Calculated properties

With r2SCAN, we obtain for CoRh2Pt3 in P21/m, monoclinic an E_f of -0.1 eV per atom.
With r2SCAN, we obtain for Cu3Ge in P63/mmc an E_f of 0.0 eV per atom.
Calculations on Na2CuAuTe2 in P-6m2, hexagonal with r2SCAN+rVV10 yield an E_f of -0.5 eV per atom.
With r2SCAN, we obtain for Ac2SbH3 in C2/m, monoclinic an E_f of -0.9 eV per atom.
Calculations on Y3RuBi in P21/m with r2SCAN+rVV10 yield an E_f of -0.6 eV per atom.
With r2SCAN, we obtain for SrGa2Ge in Pnma, orthorhombic an E_f of -0.4 eV per atom.
With r2SCAN, we obtain for BaSrSn in Pnma, orthorhombic an E_f of -0.8 eV per atom.
With r2SCAN+rVV10, we obtain for Rb4CuAgAs2 in C2/m, monoclinic an E_f of -0.4 eV per atom.
With r2SCAN, we obtain for La4RhZn in F-43m, cubic an E_f of -0.4 eV per atom.
With r2SCAN+rVV10, we obtain for MgZrSb2 in P-3m1, trigonal an E_f of -0.6 eV per atom.
With r2SCAN+rVV10, we obtain for PbCPH6Br3 in Pm, monoclinic an E_f of -0.5 eV per atom.
Calculations on Bi2(AsO5)(OH) in Cm, monoclinic with r2SCAN yield an E_f of -1.3 eV per atom.